formula  case  functional  remark  work function (WF) of the surface with the adsorbed species [eV]
clean Ru(0001)  adsorbed atomic Cl, coverage 0.99 per nm²  r2SCAN on r2SCAN+rVV10 geometries  -  4.99
half-monolayer (2×1) phase of O in triply coordinated sites on Mo(110)  intact adsorbed SiH2I2, coverage 0.89 per nm²  r2SCAN on r2SCAN+rVV10 geometries  at best metastable, as a reacted form is lower  4.20